First-principles data

According to DFT-r2SCAN, a Cd-for-Sn substitution in Sn2Pt4LaCa (P-6m2) (1 out of 8) has a substitution energy of 0.51 eV.